DFT results

[PBEsol] In2AlN3 (P3m1, #156), neutral vacancy on the aluminum sublattice (site 2 of 2), periodic cell with 36 atoms (remark: doubtful: the moment doesn't fit the electron count, so bands are partly filled on this k-mesh): total magnetic moment per cell = 2.899 μB, maximum site-projected spin moment = 0.448 μB
[PBEsol] EuBrI (Pnma, #62), substitutional sulfur on the bromine site, 1-in-8 replacement: total magnetic moment per cell = 55 μB, maximum site-projected spin moment = 6.843 μB
[r2SCAN+D3(BJ)] LuScZrO5 (Cmc2_1, #36), neutral vacancy on the lutetium sublattice, periodic cell with 32 atoms: total magnetic moment per cell = 3 μB, maximum site-projected spin moment = 0.752 μB
[PBEsol] Cs2TeO2F4 (C2/m, #12), neutral vacancy on the fluorine sublattice, periodic cell with 36 atoms: total magnetic moment per cell = 1 μB, maximum site-projected spin moment = 0.293 μB